DFT results

underdense amorphous InGaZnO4 of density 5.53 g/cm³, O atom (bonded to 3 In; 3.75 Å from the defect) at an O vacancy (charge +2; the missing O was bonded to 2 In and 1 Zn; nearest metals Zn at 2.8 Å, In at 2.9 Å, Zn at 3.2 Å, In at 3.3 Å and Ga at 3.6 Å) / r2SCAN (remark: not checked against measurements; a learned potential made the glass; without the cell's charged background, about 0.2 eV higher per unit of positive charge; with the core hole its sign may differ) / initial-state O 1s binding-energy shift (relative to its element's mean in the defect-free film): -0.03 eV / initial-state O 1s binding-energy shift (relative to the same atom without the defect): 0.26 eV